Simulation summary

Task: estimate the GGA-PBE result for a neutral ruthenium-on-tantalum antisite in N1 Ru1 Ta1 (space group #129) (simulation box of 24 atoms).
Answer: average DOS within approximately ±0.4 eV of the Fermi level 0.737 states/eV per atom

Task: estimate the PBE+D3(BJ) result for Ag4Li3Zn (space group Im-3m).
Answer: average DOS within approximately ±0.4 eV of the Fermi level 0.296 states/eV per atom

Q: What does DFT-LDA give for the (010) surface of B1 Fe1 Ni1 (space group #46) (5.0 Å slab)?
A: The average DOS within approximately ±0.2 eV of the Fermi level is 0.864 states/eV per atom, the spin polarisation in the vicinity of the Fermi level is -62.09 % and the maximum local spin moment is 2.846 μ_B.

Q: What does GGA-PBE give for CdMgSn2O6 (space group R3)?
A: The lattice parameter a is 5.456 angstrom, the lattice parameter c is 14.64 angstrom, the calculated density is 6.205 g/cm³, the average nearest-neighbor distance ⟨d_NN⟩ is 2.094 angstrom and the mean interatomic distance between magnesium and its 3 nearest neighbouring atoms is 2.105 angstrom.

Q: What does PET-OMat-S (machine-learned potential) give for the (100) surface of monoclinic Ga₂O₃ (11.9 Å slab)?
A: The surface energy γ is 0.45 J m⁻².

Task: estimate the rSCAN result for the (001) surface of rock-salt InAs (space group Fm-3m) (14.1 Å film) (remark: doubtful: it includes the strain energy of another functional's geometry).
Answer: surface energy γ 0.39 J m⁻²
Measurements on InAs (F-43m) find a surface energy of 0.43 J/m² (single crystal, (110) face, indentation).

Task: estimate the r2SCAN meta-GGA result for the (112̄0) surface of Pb3 S1 Se4 Sn2 (space group #160) (8.5 Å slab).
Answer: average nearest-neighbor distance ⟨d_NN⟩ 2.768 angstrom, slab thickness d between the centres of the outermost atoms 6.754 angstrom and smallest interatomic separation 2.616 angstrom

Task: estimate the r2SCAN meta-GGA result for the (100) surface of Ge2 Hf3 (space group #127) (3.5 Å slab).
Answer: average DOS within approximately ±0.2 eV of the Fermi level 1.264 states/eV per atom

Q: What does GGA-PBEsol give for the (010) surface of BiSbSTe2 (space group Pm) (10.5 Å film)?
A: The average nearest-neighbor distance ⟨d_NN⟩ is 2.718 angstrom, the slab thickness d between the centres of the outermost atoms is 8.797 angstrom and the smallest interatomic separation is 2.430 angstrom.

Task: estimate the GGA-PBE result for the (001) surface of Co (space group Fm-3m) (5.2 Å film).
Answer: net spin moment 1.77 Bohr magnetons per atom

Task: estimate the GGA-PBEsol result for the (100) surface of RuO2 (space group P42/mnm) (8.9 Å film).
Answer: average nearest-neighbor distance ⟨d_NN⟩ 1.911 angstrom, slab thickness d between the centres of the outermost atoms 8.637 angstrom and smallest interatomic separation 1.890 angstrom

Task: estimate the r2SCAN+D3(BJ) result for an iodine-on-sulfur substitution (next to 3 Hf) in Hf1 S2 Se2 Sn1 (space group #156) (1 out of 8).
Answer: substitutional energy 1.07 eV

Q: What does GGA-PBE give for the (110) surface of Fe2 Mo1 Ti1 (space group #123) (6.3 Å slab)?
A: The net spin moment is 0.09 Bohr magnetons per atom.

Task: estimate the GGA-PBE result for the (100) surface of B2 Nb3 (space group #127) (6.2 Å slab).
Answer: surface energy γ 3.11 J m⁻²

Task: estimate the PBE+U result for the (010) surface of Li2 O3 V1 (space group #9) (4.2 Å slab).
Answer: calculated bandgap energy 1.44 eV

Q: What does HSE06 hybrid DFT give for the (112̄0) surface of Al2 C1 S1 (space group #160) (3.4 Å slab)?
A: The valence band maximum below the vacuum level is 5.29 eV.